- CoFeO3 (R3c): PBEsol (remark: doubtful) average electron effective mass 3.49 m0
- Sc2InAl3N6 (P-3m1): WC average electron effective mass 0.46 m0